Computed values

[r²SCAN+U] monoclinic Ge2MnNaO6 (C2/c): Mn quadrupolar coupling magnitude = 29.6 MHz, highest ν_NQR(Mn) = 8.59 MHz, main component Vzz of the EFG tensor at Ge = -6.79 ×10²¹ V/m², quadrupole asymmetry parameter for germanium = 0.18, Ge quadrupolar coupling magnitude = 32.2 MHz, highest ν_NQR(Ge) = 5.35 MHz
[r²SCAN] W4Mo3 (I4/mmm): σ_abs/V for a small spherical nanoparticle in water at λ = 400–700 nm = 9.5 μm²/μm³, σ_abs/V for a small spherical nanoparticle in water at λ = 700–1350 nm = 5.2 μm²/μm³
[r²SCAN] tetragonal Ir4NiY5 (P4/mmm): total DOS at the Fermi energy calculated with SOC = 0.44 per eV per atom, atomisation energy per atom including spin-orbit effects = 5.79 eV per atom
[r²SCAN] tetragonal Ni9VZr2 (P4/mmm): N(EF) = 0.35 per eV per atom